First-principles data

| compound | symmetry | case | theory | remark | result |
|---|---|---|---|---|---|
| LaBiO<sub>2</sub>Te(100) surface | I4mm | film 4.0 angstroms in thickness | r2SCAN+D4 | - | ionization energy 4.59 eV |
| CrAs2 | Cmc21 | (010) surface, 11.3 Å film | DFT (LDA) | - | WF 4.99 eV |
| V<sub>2</sub>Sn<sub>2</sub>S<sub>3</sub>Se<sub>5</sub> | Cm | sheet, 2 monolayers | DFT (LDA) | doubtful | WF 5.82 eV |
| TaAg | Pm-3m | - | PET-OMat-S (machine-learned potential) | - | average volume per atom 17.9 Å³ per atom |